DFT results

α-cristobalite SiO2(101) with 2.4 OSiMe3 and 2.4 OH per nm², C atom (in C2H4O2; bonded to 2 O and C, and to C of the surface) of reacted acetic acid (turned into C3H7O2 (with CH3 from the slab, on Si)), coverage 0.61 per nm²
functional: r2SCAN on r2SCAN+rVV10 geometries
remark: one of several forms of this termination; other products may be lower
initial-state Bader charge of C (no core hole): 1.05 e
Bader charge on core-ionised C, counting the hole's positive charge: -0.07 e
gain in QTAIM electron population of the adsorbate due to the core hole (exaggerates the charge transfer): 0.68